P63/mmc C(0001) on C2/c Bi2Ti4O11(100) by r2SCAN+rVV10 (remark: this method failed a lab check: work of separation) → interface separation energy 0.194 J/m^2
tetragonal TaO2(100)/rhombohedral LaCuO3(10-14) interface by r2SCAN+rVV10 → interface separation energy 3.93 J/m^2, d_min (film–substrate) 1.80 Å, Φ(TaO2) − Φ(LaCuO3) -0.777 eV
face-centered cubic Ag(100)/cubic KZnF3(100) interface, coincidence cell 3 by r2SCAN+rVV10 (remark: this method failed a lab check: work of separation) → interface separation energy 0.746 J/m^2
orthorhombic CaZrO3(010)/tetragonal MgSiAs2(100) interface by r2SCAN+rVV10 → interface separation energy 1.67 J/m^2, d_min (film–substrate) 1.65 Å, interface dipole barrier -1.33 eV
B2 TiRe(111)/α-W(111) interface, coincidence cell 3 by r2SCAN+rVV10 → interface separation energy 8.66 J/m^2, d_min (film–substrate) 2.58 Å, Φ(TiRe) − Φ(W) 0.212 eV
trigonal SrMg2Bi2(0001)/chalcopyrite CuBS2(103) interface, coincidence cell 4 by r2SCAN+rVV10 → interface separation energy 0.841 J/m^2, d_min (film–substrate) 2.38 Å, interface dipole barrier -0.556 eV
P42/mnm MoO2(101) on R-3m GeSb2Te4(0001) by r2SCAN+rVV10 (remark: this method failed a lab check: work of separation) → interface separation energy 0.680 J/m^2
orthorhombic Sc2S3(001)/tetragonal CdZnTe2(100) [zincblende (110)] interface by r2SCAN+rVV10 → interface separation energy 0.361 J/m^2, d_min (film–substrate) 2.60 Å, interface dipole barrier -0.127 eV
Fm-3m Au(100) on I41md NbAs(103), fit 3 by r2SCAN+rVV10 → interface separation energy 1.88 J/m^2, d_min (film–substrate) 2.51 Å, Φ(Au) − Φ(NbAs) 0.227 eV
rhombohedral Sb2Te3(0001)/monoclinic Ta2O5(100) interface by r2SCAN+rVV10 → interface separation energy 0.293 J/m^2, d_min (film–substrate) 3.11 Å, interface dipole barrier -0.0415 eV
Pnma SrNbO3(101) on Fm-3m Cu(100), fit 2 by r2SCAN+rVV10 → interface separation energy 1.74 J/m^2, d_min (film–substrate) 2.14 Å, Φ(SrNbO3) − Φ(Cu) -2.51 eV
rhombohedral Ni3S2(01-12)/NaCl-type LuN(100) interface by r2SCAN+rVV10 (remark: this method failed a lab check: work of separation) → interface separation energy 1.98 J/m^2
Pnma InSbS3(001) on I4/mmm Sr4As2O(001) by r2SCAN+rVV10 → interface separation energy 0.669 J/m^2, d_min (film–substrate) 2.51 Å, interface dipole barrier 1.05 eV
Fm-3m TbN(100) on Pmc21 AlInN2(100) [wurtzite (11-20)] by r2SCAN+rVV10 → interface separation energy 1.37 J/m^2, d_min (film–substrate) 2.26 Å, interface dipole barrier -0.769 eV
Pm-3n Nb3Sn(110) on Fd-3m La2Zr2O7(110) by r2SCAN+rVV10 (remark: this method failed a lab check: work of separation) → interface separation energy 1.75 J/m^2
cubic Mo3Ge(110)/α-W(110) interface, coincidence cell 3 by r2SCAN+rVV10 → interface separation energy 5.12 J/m^2, d_min (film–substrate) 2.47 Å, Φ(Mo3Ge) − Φ(W) -0.978 eV